DFT results

ωB97X-D3(BJ) run on gaseous (SiMeCl2)2⁺, doublet, cation of: 1,1,2,2-tetrachloro-1,2-dimethyldisilane finished: Hirshfeld charge per CH3 group = 0.09 e, net charge on each Si atom from Hirshfeld population analysis = 0.39 e, net charge on each Cl atom from Hirshfeld population analysis = 0.01 e, ρ_spin per CH3 group (Hirshfeld) = 0.07, spin population (Hirshfeld) of each silicon atom = 0.26, spin population (Hirshfeld) of each chlorine atom = 0.09
ωB97X-D3(BJ) run on gaseous HNMe2, name: dimethylamine finished: Hirshfeld charge per CH3 group = 0.05 e, Hirshfeld charge of the NH group = -0.10 e
ωB97X-D3(BJ) run on gaseous Me2S2, name: dimethyl disulfide finished: Hirshfeld charge per CH3 group = 0.02 e, net charge on each S atom from Hirshfeld population analysis = -0.02 e
ωB97X-D3(BJ) run on gaseous acac, name: the neutral radical of the acetylacetonato ligand finished: Hirshfeld charge per CH3 group = 0.07 e, Hirshfeld charge of the least positive C atom among those carrying no H = 0.13 e, highest Hirshfeld net atomic charge on one carbon with no bonded hydrogen neighbours = 0.14 e, net charge on each O atom from Hirshfeld population analysis = -0.23 e, Hirshfeld charge of the CH group = 0.08 e, ρ_spin per CH3 group (Hirshfeld) = 0.00
ωB97X-D3(BJ) run on gaseous HNiPr2, name: diisopropylamine finished: Hirshfeld charge per CH3 group = 0.01 e, lowest sum of Hirshfeld atomic charges over one CH group = 0.03 e, maximum Hirshfeld partial charge among the CH groups = 0.04 e, Hirshfeld charge of the NH group = -0.09 e
ωB97X-D3(BJ) run on gaseous tBu⁻, singlet, anion of: tert-butyl radical (remark: the ion is at best metastable) finished: Hirshfeld charge per CH3 group = -0.21 e, Hirshfeld partial charge on the carbon bearing no hydrogen = -0.37 e
ωB97X-D3(BJ) run on gaseous C3H8⁺, doublet, cation of: propane finished: Hirshfeld charge per CH3 group = 0.37 e, Hirshfeld charge of the CH2 group = 0.26 e, min. Hirshfeld spin pop., single CH3 unit = 0.36, highest CH3 group spin population (Hirshfeld) = 0.37, Hirshfeld spin density on the CH2 group = 0.27
ωB97X-D3(BJ) run on gaseous tBuCOOH, name: pivalic acid finished: Hirshfeld charge per CH3 group = 0.02 e, Hirshfeld charge of the least positive C atom among those carrying no H = -0.01 e, highest Hirshfeld net atomic charge on one carbon with no bonded hydrogen neighbours = 0.21 e, Hirshfeld charge of the OH group = 0.01 e, Hirshfeld partial charge on the oxygen bearing no hydrogen = -0.29 e
ωB97X-D3(BJ) run on gaseous NMe2, name: dimethylaminyl radical finished: Hirshfeld charge per CH3 group = 0.08 e, q_Hirshfeld(N) = -0.16 e, ρ_spin per CH3 group (Hirshfeld) = 0.12, Hirshfeld atomic spin population of nitrogen = 0.75